First-principles data

monoclinic benzene (C₆H₆) (P2₁/c) by r2SCAN+rVV10 (remark: doubtful) → hole mass (harmonic mean over directions) 4.016 m_e
ilmenite-type zinc tin trioxide (R3̄), -1% strain applied along the [0001] axis by mBJ (remark: doubtful) → hole mass (harmonic mean over directions) 2.886 m_e
LiSb₃O₄Cl₂ (Amm2) by r2SCAN+D4 → hole mass (harmonic mean over directions) 0.856 m_e
MgGeO3 (P4mm), on the lattice of MgTiO3 by r2SCAN+D3(BJ) (remark: doubtful) → hole mass (harmonic mean over directions) 1.661 m_e
Mg₂BeCd₂HgS₆ (Pm) by DFT-r2SCAN → hole mass (harmonic mean over directions) 0.538 m_e
Rb₂CaSe₂O₈ (R3̄m), lattice fixed to that of Rb₂PbSe₂O₈ by DFT-PBEsol (remark: doubtful) → hole mass (harmonic mean over directions) 5.335 m_e
Al₄B₃P₃As₄ (R3m), +1.5% uniaxial deformation along [0001], cell otherwise fixed by DFT-PBEsol (remark: doubtful: the gap is so narrow that the bands may be inverted) → hole mass (harmonic mean over directions) 0.273 m_e
CaP₄ (P2₁/c) by DFT-r2SCAN → hole mass (harmonic mean over directions) 0.571 m_e, shear modulus (Hill average) 26.09 GPa, Young's modulus (Hill average) 67.28 GPa, Poisson's ratio (Hill average) 0.289, longitudinal speed of sound in a polycrystal 6.117 km/s